DFT results

Calculations on Fe_Co in VCoPt₂ (P4/mmm, tetragonal) (substitution level 1/8) with PBEsol (remark: doubtful) yield a lattice constant a of 3.755 Å, a lattice constant c of 3.728 Å, a mean distance from the doped site to its 12 nearest neighbours of 2.642 Å and a change in volume per atom of -0.025 %.

Calculations on the (010) surface of SrVO3 (P21/m) (7.9 Å film) with PET-OMat-S+D3(BJ) (machine-learned potential) yield a surface energy of 0.85 J/m2.

With r2SCAN+rVV10, we obtain for a two-dimensional structure of NbMoSe₂Te₂ (Cm, monoclinic) (2L) a density of states within about 0.2 eV of the Fermi level of 0.627 states/eV per atom.

Calculations on a two-dimensional structure of Cu₂Sb₂S₅ (C2/m, monoclinic) (1 monolayer) with optB88-vdW yield a density of states within about 0.2 eV of the Fermi level of 0.537 states/eV per atom.

Calculations on the CrFe₃Sb₄(101̄0) surface (P3̄m1, trigonal) (3.4 Å slab) with TM yield a work function of 4.61 eV.

With SevenNet-0 (machine-learned potential), we obtain for Zn substituting for Ga in Mg2Rh5GaB2 (P4/mbm) (1 in 4) a substitution energy of 0.74 eV.

With LDA, we obtain for the LiUN₂(001) surface (I4₁/amd, tetragonal) (5.5 Å slab) a work function of 2.16 eV.

Calculations on P_N in antiperovskite Sc₃InN (substitution level 1/8) with r2SCAN+SOC yield a density of states within about 0.4 eV of the Fermi level of 0.470 states/eV per atom.

Calculations on the (11-20) surface of Mn4AlC2As (P-6m2) (5.8 Å film) with HISS (remark: doubtful) yield a work function of 4.43 eV.

Calculations on a (101) film of CdO (about 10 Å thick) with r²SCAN yield an ionization energy of 5.88 eV.

With HSE06, we obtain for the Ni₄Zn(101̄1) surface (R3̄m, rhombohedral) (8.6 Å slab) (remark: doubtful: the cells may be in different spin or electronic states, so their differences needn't come from the stated change) a net magnetic moment of 0.64 μB/atom.

With HISS, we obtain for BaCu₄As₂ (R3̄m, rhombohedral) a computed band gap of 0.00 eV.

Calculations on neutral Vac_Pt (site 4 of 7) in Fe₃Pt₁₃ (Amm2, orthorhombic) (32-atom simulation cell) with PBEsol yield a density of states within about 0.4 eV of the Fermi level of 1.063 states/eV per atom, a spin polarisation near the Fermi level of -15.11 %, a net spin moment of the cell of 26.13 μB and a largest spin moment on one atom of 3.242 μB.

With PBEsol, we obtain for Hf2Sb (Fmmm) a volume of 21.4 Å³/atom.

Calculations on a (110) film of Nb4Mo (about 10 Å thick ({310} on the underlying cubic axes)) with AM05 yield a work function of 3.21 eV.

Calculations on NaLiY₂F₈ (Cmcm, orthorhombic) with PBEsol yield a formation energy of -3.74 eV/atom.